Calculated properties

1. Ba2SrTi3O9 (space group Cmmm), +2% biaxial strain in the (001) plane: PBEsol energy relative to the unstrained cell 9.994 meV/atom, mean in-plane stress, positive in tension 6.540 GPa
2. VZrSr₂O₆ (space group P4/mmm, tetragonal), (001) plane strained biaxially by +3%: HSE06 (remark: doubtful: the run may have ended in a false, metastable or unconverged electronic or spin state) calculated band gap 0.00 eV
3. ordered Cd₀.₈Zn₀.₂Se (space group I4̄m2, tetragonal), under uniaxial strain of -0.8% in the [001] direction: PBEsol volume 27.0 Å³ per atom
4. NiCo₅Ru₂ (space group P4/mmm, tetragonal): PET-OMat-S (machine-learned potential) lowest optical phonon at the zone centre (negative if imaginary) 80.54 cm⁻¹
5. ordered In₀.₂Ga₀.₈As (space group Imm2, orthorhombic), (001) plane strained biaxially by -1%: PBE energy relative to the unstrained cell 1.646 meV/atom, mean in-plane stress, positive in tension -0.999 GPa
6. AlGa₂As₃ (space group Imm2, orthorhombic): GLLB-SC hole mass (harmonic mean over directions) 0.169 m_e
7. iridium (Ir) (space group Fd3̄m, cubic): LDA lowest optical phonon at the zone centre (negative if imaginary) -134.3 cm⁻¹
8. ZrSnF₆, two-dimensional crystal, ε_biax = -0.5% in plane: PET-OMat-S+D3(BJ) (machine-learned potential) energy relative to the unstrained cell 0.260 meV/atom, mean in-plane stress, positive in tension -0.320 N/m